Calculations on NbRh3 (Pm-3m) with MS2 yield an isotropic shear modulus of 169 GPa, an isotropic Young's modulus of 422 GPa, an isotropic Poisson's ratio of 0.252, an elastic constant C11 of 451 GPa, an elastic constant C12 of 199 GPa and an elastic constant C13 of 199 GPa.

Calculations on mullite-type Bi2Ga4O9 with rev-vdW-DF2 yield an isotropic shear modulus of 51.2 GPa, an isotropic Young's modulus of 130 GPa, an isotropic Poisson's ratio of 0.265, an elastic constant C11 of 123 GPa, an elastic constant C12 of 69.1 GPa and an elastic constant C13 of 54.1 GPa.